ZnO in P63mc, biaxially strained by -0.5% in the (11-20) plane; r2SCAN; volume 12 A^3/atom